Crystal; Space group; Theory; Result
trigonal SrHfV2O8; #164; r²SCAN+D3(BJ); electron effective mass 1.25 m0
rhombohedral RbOsF6; #166; PBEsol; total magnetic moment per atom 0.38 μ_B/atom